amorphous InGaZnO4, In atom (bonded to 5 O; 3.52 Å from the defect) at an O vacancy holding one H (charge +1; as H on metal; the missing O was bonded to 2 In and 1 Ga; nearest metals Ga at 1.9 Å, In at 2.1 Å, In at 2.7 Å, In at 3.5 Å and In at 3.6 Å) by r2SCAN meta-GGA (remark: not checked against measurements; a learned potential made the glass; without the cell's charged background, about 0.2 eV higher per unit of positive charge; with the core hole its sign may differ) → In 1s XPS binding energy shift (initial-state approximation) referenced to the mean of all In sites in the defect-free film -0.14 eV, change in the atom's initial-state In 1s binding energy on introducing the defect 0.09 eV